Simulation summary

Formula  Symmetry  System  Theory  Remark  Principal ¹³⁹La hyperfine value (smallest in size) [MHz]  Principal ¹³⁹La hyperfine value (middle in size) [MHz]  Principal ¹³⁹La hyperfine value (largest in size) [MHz]
baddeleyite-type hafnium oxide  -  nearest-neighbor La_{Hf}–In_{Hf} pair, charge -1, spin 1/2, about C1 symmetry, nucleus: La with 7 O at 2.24 to 2.48 Å, part of the defect, 4.42 Å from the atom with the most spin  DFT-HSE06  this charge is never the stable one; the isotropic part lacks core polarization  103  103  212
hexagonal lanthanum oxide  P-3m1, No. 164  nearest-neighbor V_{O}–Y_{La} pair, charge +1, spin 1/2, on the O site with 6 La at a mean 2.73 Å, about Cs symmetry, nucleus: La with 6 O at 2.31 to 2.76 Å, 3.89 Å from the atom with the most spin, mean of 2 alike  DFT-HSE06  the isotropic part lacks core polarization  101  102  161